When Cu$_{2}$HgSiSe$_{2}$S$_{2}$ (No. 5) is calculated with DFT-r2SCAN (remark: signs depend on the cell's orientation), the piezoelectric stress coefficient e$_{34}$ is -0.19 C m⁻² and the piezoelectric stress coefficient e$_{36}$ is -0.42 C m⁻².
We ran r2SCAN+rVV10 and r2SCAN on K2Se3 (Cmc21) (remark: signs depend on the cell's orientation) and found that its piezoelectric stress coefficient e$_{15}$ is 0.26 C m⁻², its piezoelectric stress coefficient e$_{24}$ is -0.04 C m⁻², its piezoelectric stress coefficient e$_{31}$ is 0.34 C m⁻², its piezoelectric stress coefficient e$_{32}$ is 0.07 C m⁻² and its piezoelectric stress coefficient e$_{33}$ is 0.24 C m⁻².
We ran DFT-r2SCAN on RuGe4P4 (P1) (remark: signs depend on the cell's orientation) and found that its piezoelectric stress coefficient e$_{21}$ is 0.03 C m⁻², its piezoelectric stress coefficient e$_{22}$ is 0.19 C m⁻², its piezoelectric stress coefficient e$_{23}$ is 0.08 C m⁻², its piezoelectric stress coefficient e$_{24}$ is 0.02 C m⁻², its piezoelectric stress coefficient e$_{25}$ is 0.04 C m⁻² and its piezoelectric stress coefficient e$_{26}$ is 0.07 C m⁻².
When CaFeSn(PO$_{4}$)$_{3}$ (No. 161) is calculated with r2SCAN+U and HSE06 (remark: signs depend on the cell's orientation), the piezoelectric stress coefficient e$_{15}$ is 0.07 C m⁻², the piezoelectric stress coefficient e$_{22}$ is -0.01 C m⁻², the piezoelectric stress coefficient e$_{31}$ is 0.24 C m⁻² and the piezoelectric stress coefficient e$_{33}$ is 0.28 C m⁻².